First-principles data

Within r2SCANh, Ca3In2O6 (Pmc21) is found to have a net moment of 0.00 μB/atom. Within Boltzmann equation in r2SCAN, Zn$_3$TeS$_2$ (Imm2) (temperature: 300) is found to have a mean lattice thermal conductivity in r2SCAN at 300 K of 16.0 W/(m K), a lattice thermal conductivity in its worst direction at 300 K by the Boltzmann equation in r2SCAN of 14.91 W/(m K), a ratio of the best direction's lattice thermal conductivity to the worst's at 300 K by the Boltzmann equation in r2SCAN of 1.16, a mean width of the phonons, as a share of their frequency, at 300 K by the Boltzmann equation in r2SCAN of 1.71 % and a share of the lattice thermal conductivity that is tunnelling between modes at 300 K by the Boltzmann equation in r2SCAN of 0.64 %. Within r2SCAN+rVV10, Pd$_3$Te$_4$(0001) surface (P-3m1) is found to have a work function of 4.84 eV. Within r2SCAN+U, Ti$_5$Ni$_3$Li$_4$O$_{16}$ (Cm) is found to have a volume of 9.9 Å³/atom. In experiments on Pb3Au (I-42m), the density is 12.8 g/cm³ (tetragonal). Pb$_3$Au (I-42m) was studied in r2SCAN+rVV10, where its density equals 12.66 g/cm³, its energy above competing phases equals -2 meV/atom, its cohesive energy equals 3.34 eV/atom and its states at Fermi level equals 0.44 per eV per atom. Within an optimally tuned hybrid (PBE-based, with a spin-orbit correction), (CH3NH3)2HgCl4 (Cmce) is found to have a calculated excess of the least direct gap over the band gap, by the optimally tuned hybrid of 0.00 eV. Ti4N5 (I4/m) was studied in Meep, on r2SCAN, where its wire-grid extinction ratio at 365 nm equals 25.3 dB and its wire-grid transmittance at 365 nm equals 66 %. Sc3MgRu2 (P4/mmm) was studied in DFT (r2SCAN), where its bulk modulus equals 86 GPa.